Simulation summary

Crystal; Symmetry; Theory; Compression modulus [GPa]
C₁₀H₁₅Cl; P-1; r2SCAN+rVV10; 11